| Formula | Space group | Theory | Remark | Result |
|---|---|---|---|---|
| CaSnGeP2 | R3m | LAK | doubtful | index of refraction at 589 nm 4.150 |
| RuAl3 | P4_2/mnm | DFT (r2SCAN) | doubtful: two programs disagree under PBEsol | index of refraction at 589 nm 4.329; optical extinction coefficient at a wavelength of 589 nm 1.555 |
| ordered Ba0.5Sr0.5RuO3 | Imm2 | DFT (PBEsol) | - | index of refraction at 589 nm 1.935; index of refraction at 193 nm 1.822 |
| TaAg3 | P4/mmm | DFT (r2SCAN) | doubtful: two programs disagree under PBEsol | index of refraction at 589 nm 2.897; optical extinction coefficient at a wavelength of 193 nm 1.874 |
| Au2CuAgS8 | P2 | DFT (r2SCAN) | doubtful: two programs disagree under PBEsol | index of refraction at 589 nm 2.093 |
| Au5Sn | C2/m | TPSS | doubtful | index of refraction at 589 nm 1.534 |
| Pt2BiSbAs2 | P2_1 | MN15-L | doubtful | index of refraction at 589 nm 4.859 |
| MoSiGe | P3_212 | HSE03 | doubtful | index of refraction at 589 nm 5.476; optical extinction coefficient at a wavelength of 589 nm 2.781 |